F at a vacancy of Ni near Ni on Al's site in Al3Ni2 in P-3m1, trigonal (replacing one 1a Al atom) was studied in r²SCAN, where its F offset from the closest perfect-lattice Ni site equals 1.13 Å.